Compound  Space group  System  Method  Remark  E$_{rel}$ (reference: Pmm2 ordering, 50% unlike pairs) [meV atom⁻¹]
TiCo2CuAlGa  Pmm2  Pmm2 order with 0% unlike pairs  mBEEF  doubtful: it includes the strain energy of another functional's geometry  0.029